TiN (space group Fm-3m), open step along [11-2] on the N-ended (111) surface, unreconstructed, one layer high, from the vicinal (7 11 9) surface with terraces 13.4 Å wide, lowest-energy edge termination in PBEsol at midway chemical potentials, whose least coordinated atom is N with 3 neighbours, with 1 fewer N atom per period than the crystal and its terraces would have, for the N atom with 4 neighbours within 2.53 Å / DFT-PBEsol / outward displacement from the bulk site (normal to the vicinal surface) -0.14 Å / mean change in its bond lengths from the bulk -4.1 %